Calculated properties

compound & space group & case & theory & remark & result \\
\hline
4H-SiC & P63mc & interstitial C next to interstitial N, in its lowest form at each charge & DFT-r2SCAN & not checked against measurements & charge-state +1 relaxation volume, Fermi level pinned to the valence band edge 18.9 Å3; relaxation volume for q = +1, E$_{F}$ at the CBM 19.3 Å3; change in formation energy per unit tensile biaxial strain in the (001) plane for charge state +1 with the Fermi level at the valence band maximum -742 meV/%; dE_f/dε for uniaxial stress ∥ [100] (ε > 0 in tension, q = +1, E$_{F}$ = E$_{VBM}$, min. over orientations) -441 meV/%; maximum strain derivative of the defect formation energy over orientations, uniaxial tension along [100], charge state +1, Fermi level at the VBM -9 meV/% \\
HBr-covered tetragonal SrTiO$_{3}$(001), SrO-terminated, at 2.5 HBr per nm², starting from the bare surface & - & 1.21 nm² cell & HSE06//r2SCAN+rVV10 & - & change in the vacuum level from the unmodified surface, with potentials aligned deep in the slab 3.19 eV \\